Calculated properties

Ca3BeTiN4 in C2 by r²SCAN => magnetic moment per atom 0.00 μB per atom
Pa8Ni6In in R-3 by HSE => atomic volume 19.5 Å3/atom
PbBaF4 in P4/mmm by r²SCAN+rVV10 => E_f -3.39 eV/atom
Pt2ThLu in C2/m by r²SCAN => magnetic moment per atom 0.00 μB per atom
ReV2O6 in P4_2/mnm by a test of r²SCAN's magnetic order (no splitting calculated) => mean altermagnetic spin-splitting energy calculated with the HSE06 hybrid functional 0.000 eV
thallium indium ditelluride in I-4m2 by HSE => computed minimum direct band gap 1.40 eV
Cu2CdC4N4 in C2/m by r²SCAN => atomic volume 16.8 Å3/atom
ScNaSe2 in R-3m by HSEsol => computed minimum direct band gap 3.00 eV, mass density 4.19 g/cm³, decomposition energy (negative if stable) -136 meV atom⁻¹
V8O in P42/mnm by r²SCAN => magnetic moment per atom 0.00 μB per atom
SrRa7O8 in P4/mmm by PBEsol, on the structure from r²SCAN+rVV10 => ε∞ (PBEsol) 4.36
NiMnSe2 in Pmc21 by r²SCAN+rVV10 => magnetic moment per atom 0.75 μB per atom
Co3Te8 in R-3 by r²SCAN => computed band gap 0.00 eV